Calculations on a (10-14) slab of Cu3RhMg2 [No. 166] with r2SCAN yield a surface energy of 1.48 J/m2. With r2SCAN, we obtain for BeCu3S4 [No. 121] a shear modulus of 29 GPa and a Young's modulus of 79 GPa. Calculations on Cu11Sb3 [No. 38] with r2SCAN yield an energy of the cheapest swap of two unlike atoms of 0.59 eV. Calculations on the neutral Cd vacancy (VCd) in ordered Cd0.25Zn0.75Se [No. 121] with r2SCAN+rVV10 yield a change of the net moment by a vacancy of 0.00 μB.